Computed values

crystal  space group  system  functional  atomic volume [Å³/atom]
In7P4As3  Cm, #8  -1.2% biaxial strain in the (001) plane  PET-MAD-S 1.6 (machine-learned potential)  26